r2SCAN gives BeHg₃S₄ in I4̄2m, tetragonal (biaxially strained by +0.5% in the (001) plane) an E_strain of 0.226 meV atom⁻¹ and a mean in-plane normal stress in the tension-positive convention of 0.321 GPa.

PBEsol+U gives CdZn3Se4 in P-4m2 (-1.5% biaxial strain in the (110) plane) an E_strain of 2.396 meV atom⁻¹ and a mean in-plane normal stress in the tension-positive convention of -1.097 GPa.

r2SCAN+D3(BJ)-ATM gives 2H-YCuO2 in P63/mmc (+1.6% uniaxial strain along [0001], other dimensions held) an E_strain of 3.483 meV atom⁻¹ and a σ (uniaxial, tension positive) of 4.545 GPa.

PBEsol gives wurtzite zinc(II) oxide in P6₃mc, hexagonal (under biaxial strain of +1.6% in the (112̄0) plane, other dimensions fixed) an E_strain of 4.401 meV atom⁻¹ and a mean in-plane normal stress in the tension-positive convention of 4.838 GPa.

r2SCAN+rVV10 gives Cd₂HfO₄ in C2/m, monoclinic (biaxially strained by +0.75% in the (001) plane) an E_strain of 0.711 meV atom⁻¹ and a mean in-plane normal stress in the tension-positive convention of 1.129 GPa.

SOGGA11 predicts that chalcopyrite-type zinc silicon phosphide (biaxially strained by +0.5% in the (001) plane) has an E_strain of 0.264 meV atom⁻¹ and a mean in-plane normal stress in the tension-positive convention of 0.544 GPa.

r2SCAN gives Sc₂AlN₃ in P3̄m1, trigonal (biaxially strained by +0.8% in the (0001) plane) an E_strain of 2.068 meV atom⁻¹ and a mean in-plane normal stress in the tension-positive convention of 4.278 GPa.

WC gives B₂AsSb in R3m, rhombohedral (under biaxial strain of +2.4% in the (0001) plane, other dimensions fixed) an E_strain of 16.90 meV atom⁻¹ and a mean in-plane normal stress in the tension-positive convention of 6.628 GPa.

PET-OMat-S (machine-learned potential) gives WZnAl₂ in I4̄m2, tetragonal (biaxially strained by -1% in the (001) plane) an E_strain of 3.305 meV atom⁻¹ and a mean in-plane normal stress in the tension-positive convention of -3.575 GPa.

r2SCAN predicts that 3C-aluminum nitride (under uniaxial strain of +1.5% in the [111] direction, other dimensions fixed) has an E_strain of 3.256 meV atom⁻¹ and a σ (uniaxial, tension positive) of 6.976 GPa.

TM predicts that TeO3 in R-3c (-2% biaxial strain in the (0001) plane) has an E_strain of 5.242 meV atom⁻¹ and a mean in-plane normal stress in the tension-positive convention of -3.437 GPa.

r2SCAN predicts that Hf2GeN4 in I-42d (-2.4% uniaxial strain along [001]) has an E_strain of 6.128 meV atom⁻¹ and a σ (uniaxial, tension positive) of -6.605 GPa.